Simulation summary

Formula & Space group & Case & Method & Remark & Result \\
\hline
C$_4$MoTaZr$_2$ & R3m, #160 & (11-20) facet, 8.0 Å thick film & HISS & doubtful: it includes the strain energy of another functional's geometry & E$_{surf}$ 3.19 J m-2 \\
F$_6$K$_3$Zn & I4/m, #87 & barium on the potassium site (8-fold site), substituted fraction x = 1/9 & r2SCAN+D3(BJ)-ATM+SOC & - & D(E) averaged from about 0.4 eV below to about 0.4 eV above E$_F$ 0.526 states/eV per atom \\
CuZn2AlTe4 & I-42m & Pb substituting for Al, 1 in 5 & r2SCAN+rVV10 & - & substitutional energy 1.60 eV \\
GeIO$_6$Rb & P312, #149 & (11-20) facet, 10.1 Å thick film & DFT-PBEsol & - & E$_{surf}$ 0.82 J m-2 \\
L1₂-ordered AgPt$_3$ & - & lead on the silver site, doped with 25% lead & WC & - & D(E) averaged from about 0.4 eV below to about 0.4 eV above E$_F$ 0.918 states/eV per atom \\
MoN$_5$TaW$_3$ & P3m1, #156 & phosphorus on the nitrogen site (site 1 of 5), substituted fraction x = 1/20 & DFT-PBEsol & - & D(E) averaged from about 0.4 eV below to about 0.4 eV above E$_F$ 0.433 states/eV per atom \\
Sc4Zn3Al & R-3m & - & DFT-PBEsol & - & calculated band gap 0.00 eV \\
CrFe$_3$V$_4$ & P4/mmm, #123 & neutral chromium-on-vanadium antisite defect (8-fold site), supercell size: 32 atoms & DFT-r2SCAN & doubtful & D(E) averaged from about 0.4 eV below to about 0.4 eV above E$_F$ 0.619 states/eV per atom; near-E$_F$ spin polarization 9.05 %; total spin magnetic moment of the cell 12.98 Bohr magnetons; maximum atom-resolved spin moment 2.524 Bohr magnetons \\
Fe$_5$Ir$_4$ & I4/mmm, #139 & (100) facet, 7.8 Å thick film & PBEsol+DMFT & - & highest long-lived on-site d-electron moment in the paramagnetic (PM) phase 2.728 Bohr magnetons; maximum equal-time d-shell moment 2.899 Bohr magnetons \\
MnNi$_5$Pt$_6$ & P2/m, #10 & - & DFT-r2SCAN & doubtful: it includes the strain energy of another functional's geometry & formation enthalpy -0.22 eV/atom \\
YPt2Ge2 & Cmme & Zn substituting for Ge (4-fold site), 1 in 12 & DFT-HSE06 & - & D(E) averaged from about 0.4 eV below to about 0.4 eV above E$_F$ 0.383 states/eV per atom \\
BCPdY & P4/nmm, #129 & (100) facet, 11.1 Å thick film & DFT (LDA) & - & electron work function 3.97 eV \\
orthorhombic CaGe$_2$O$_5$ & - & bromine on the oxygen site (site 1 of 4), substituted fraction x = 1/20 & PBEsol+D3(BJ) & - & calculated max. energy gap near E$_F$ 1.827 eV; calculated ε(lowest unoccupied) − ε(highest occupied) 0.000 eV \\
Cd$_6$S$_2$SeTe$_3$ & Cm, #8 & - & DFT (LDA) & doubtful: it includes the strain energy of another functional's geometry & formation enthalpy -0.39 eV/atom \\
ordered W$_{0.5}$Mo$_{0.5}$S$_{0.5}$Te$_{1.5}$ & P2$_1$/m, #11 & - & r2SCAN+rVV10 & - & formation enthalpy -0.36 eV/atom \\
Sn2Ge3Si3 & Amm2 & neutral Ge-on-Sn antisite, 32-atom cell & SOGGA11-X & - & calculated max. energy gap near E$_F$ 1.862 eV; calculated ε(lowest unoccupied) − ε(highest occupied) 1.862 eV \\